First-principles data

formula, space group, method, shortest distance from Sn to its first shell of neighbours [Å], longest distance from Sn to its first shell of neighbours [Å]
monoclinic ordered Sr2CaSn0.5Ge0.5Se4, C2/m, r²SCAN, 3.027, 3.029
monoclinic ZnSnO2, P2_1/m, r2SCAN+D3(BJ), 2.111, 2.279